GaN(0001), with OH on three in four of the top Ga atoms and H2O on the rest, surface O atom (bonded to H and Ga; accepting an H bond from N, donating an H bond to O; level with the adsorbate-free surface's top heavy atom) beside reacted SiMe3(NMe2) (turned into C5H16NSi (with H from the slab, with no bond to the surface)), coverage 0.95 per nm² by r²SCAN+rVV10 (remark: the slab has an unscreened polarization field; the surface is metastable, as it has a lower form; other products may be lower) → bond length d(O-H) 0.98 Å, bond length d(O-Ga) 1.84 Å, hydrogen-bond distance from the donated H to the O acceptor 1.82 Å, hydrogen-bond distance to the H of the donor N–H group 1.58 Å
amorphous Al2O3 with 7.2 OH groups/nm², surface O atom (bonded to H and Al, and to In of the adsorbate; 0.5 Å below the adsorbate-free surface's top heavy atom) beside the adsorbed product of the step O-H* + InMe3 → O-InMe2* + CH4, coverage 0.90 per nm² by r²SCAN+rVV10 (remark: one small patch, and a learned potential made the glass; the surface is metastable, as it has a lower form; the product may have lower forms) → bond length d(O-H) 0.96 Å, bond length d(O-Al) 1.90 Å, O–In bond length to the adsorbate 2.18 Å
hydroxylated monoclinic HfO2(001), with 7.6 bridging OH per nm², surface O atom (bonded to H and 2 Hf; accepting an H bond from O; 0.2 Å below the adsorbate-free surface's top heavy atom) beside reacted HF (split into F (on Hf) and H (on O)), coverage 0.95 per nm² by r²SCAN+rVV10 (remark: other products may be lower) → bond length d(O-H) 0.96 Å, shortest O–Hf bond 2.14 Å, longest O–Hf bond 2.19 Å, hydrogen-bond distance to the H of the donor O–H group 1.77 Å
α-cristobalite SiO2(101) surface with 4.9 single silanol groups per nm², O atom (in C10H26MoN3O; bonded to H and Mo; accepting 2 H bonds from O, donating an H bond to O) of the adsorbed product of the step O-Mo(NtBu)2(NMe2)* + H2O → O-Mo(NtBu)(NHtBu)(NMe2)(OH)* (earlier: Mo(NtBu)2(NMe2)2 binds at O-H and loses NMe2 as HNMe2), coverage 0.61 per nm² by r²SCAN+rVV10 (remark: the product may have lower forms) → bond length d(O-H) 0.97 Å, bond length d(O-Mo) 2.13 Å, shortest H···acceptor distance among hydrogen bonds accepted from O 1.60 Å, hydrogen-bond distance from the donated H to the O acceptor 1.95 Å, height above the topmost non-hydrogen atom of the adsorbate-free surface 0.6 Å